With PBEsol, we obtain for tetragonal ordered Mg$_{0.5}$Zn$_{0.5}$Sc (space group #99) a density of states within about 0.4 eV of the Fermi level of 0.984 states/eV per atom.